DFT results

With LAK on r2SCAN geometries, we obtain for an O atom (neighbours Ga at 1.84 Å (which has 4 O), In at 2.04 Å (4 O), Zn at 2.05 Å (4 O); 2.81 Å from the defect) at an O vacancy (charge +1; the missing O was bonded to 3 In; nearest metals In at 2.1 Å, In at 2.2 Å, In at 2.3 Å, Zn at 2.9 Å and Ga at 3.4 Å) in amorphous InGaZnO4 (cooled at 3 K/ps) (remark: a learned potential made the glass; this form is never the stable one in HSE06) a site-projected s spin magnetisation (PAW sphere) of 0.006 electrons and an atomic p spin population (PAW sphere) of 0.049 electrons.